MACE-MPA-0 (machine-learned potential) gives Hf₄W [I4/m, no. 87] a volume per atom of 21.0 Å^3/atom.
WC predicts that CsLiCdS2 [I-4m2] has an average electron effective mass of 0.24 m0.
HSE06 hybrid DFT gives Cu₂P₂Zr [P3̄m1, no. 164] (at the lattice parameters of Cu₂ZrAs₂) a lowest Γ-point phonon frequency excluding acoustic modes (imaginary reported as negative) of 88.30 1/cm.
r2SCAN+SOC predicts that Heusler Co₂MnSi ((110)-plane biaxial strain: +4.5%) has a density of states within about 0.2 eV of the Fermi energy of 0.314 states/eV per atom, a largest single-site spin moment (m_max) of 3.268 Bohr magnetons and a max. abs. orbital moment on a single atom of 0.020 Bohr magnetons. In the lab, unstrained Co2MnSi (Heusler, Fm-3m) shows an ordered moment of 3.57 μB (for Mn).
GGA-PBEsol gives In₂N₄ScY [R3m, no. 160] a lowest Γ-point phonon frequency excluding acoustic modes (imaginary reported as negative) of 88.48 1/cm, a mean electronic dielectric constant ε∞ of 10.00 and a directionally averaged long-wavelength refractive index of 3.162.
DFT-LDA gives HfNb2S6 [P-31m] (remark: without LO-TO splitting) a maximum zone-center phonon frequency (no LO-TO splitting) of 378 1/cm.
HSE06 hybrid DFT predicts that CdGeSe₇Zn₅ [R3m, no. 160] (remark: doubtful) has an average electron effective mass of 0.76 m0.
GGA-PBEsol predicts that Ga₂IrPdSr [I4̄m2, no. 119] has a bulk modulus K of 92 GPa.